DFT results

bare β-Si3N4(0001), Sn atom (bonded to 4 N, and to N of the surface) of intact adsorbed Sn(NMe2)4, coverage 0.67 per nm²; r2SCAN ΔSCF on r2SCAN+rVV10 geometries (remark: not checked against measurements; the surface is metastable, as it has a lower form); initial-state part of the Sn 3d5/2 shift (relative to Sn bonded to 4 N in gaseous Sn(NMe2)4): 2.43 eV